Li2AlBr5 (Pnnm) / r2SCAN+rVV10 / formation energy -1.46 eV per atom